Calculated properties

rhombohedral CrTiI6 (R3), ultrathin sheet, 2 layers; PBE+D3(BJ); magnetic moment: 0.50 Bohr magnetons per atom
PdNi2 (Immm), (010) surface, 7.0 Å film; PBEsol; magnetic moment: 0.59 Bohr magnetons per atom
rhombohedral ZrMnO3 (R3c); PBE (remark: not the ground state); magnetic moment: 1.00 Bohr magnetons per atom
monoclinic Al5Cu4Fe (C2/m); PBEsol; magnetic moment: 0.07 Bohr magnetons per atom
Ta, (110) film, about 14 Å thick, with Ti for the outermost Ta; PBE; magnetic moment: 0.34 Bohr magnetons per atom
monoclinic RhMnP4 (P2/m); r2SCAN; magnetic moment: 0.08 Bohr magnetons per atom
TaN, thin film exposing the (11-20) face, about 10 Å thick, with V for the outermost Ta; PBEsol; magnetic moment: 0.22 Bohr magnetons per atom
Mn2Fe3 (Fmmm); RPBE; magnetic moment: 1.64 Bohr magnetons per atom
VRhSn2Te6, ultrathin sheet; optB88-vdW; magnetic moment: 0.20 Bohr magnetons per atom
tetragonal Co2RhRu (P4/mmm); optB88-vdW; magnetic moment: 0.60 Bohr magnetons per atom
tetragonal Cu2Co (I4/mmm), (110) face, 6.9 Å film; r2SCAN; magnetic moment: 0.60 Bohr magnetons per atom
Co2NiAl (I4/mmm); PBE; magnetic moment: 0.73 Bohr magnetons per atom
AgCo, thin film exposing the (11-20) face, about 8 Å thick, with Pd for the outermost Ag; PBE; magnetic moment: 0.93 Bohr magnetons per atom
NiMo, thin film exposing the (001) face, about 11 Å thick ({001} on the underlying tetragonal axes), with W for the outermost Mo; PBE; magnetic moment: 0.17 Bohr magnetons per atom
rhombohedral InTiO3 (R3c); PW91; magnetic moment: 0.13 Bohr magnetons per atom
hexagonal PdCo (P-6m2), (11-20) face, 7.9 Å film; PBEsol; magnetic moment: 1.14 Bohr magnetons per atom
FeNbTe3 (P21/m), sheet, 1 layer; PBE+D3(BJ); magnetic moment: 0.39 Bohr magnetons per atom
BaSrMnSnO6 (P3m1); PBEsol+U; magnetic moment: 0.30 Bohr magnetons per atom
Mn2ZnAl (P4/mmm); PBE; magnetic moment: 1.32 Bohr magnetons per atom
Co, (001) film, about 9 Å thick; RPBE; magnetic moment: 1.73 Bohr magnetons per atom
bcc Fe (Im-3m), (001) surface, 11.3 Å film; PBE; magnetic moment: 2.52 Bohr magnetons per atom
ordered CrI1.5Br1.5, ultrathin sheet; HSE06; magnetic moment: 0.75 Bohr magnetons per atom
fcc Ni; r2SCAN; magnetic moment: 0.72 Bohr magnetons per atom; vs expt.: saturation moment per atom = 0.606 μB (at absolute zero)
MnCrAs2, thin film exposing the (010) face, about 12 Å thick (on the ordered crystal's own axes); PBE; magnetic moment: 0.95 Bohr magnetons per atom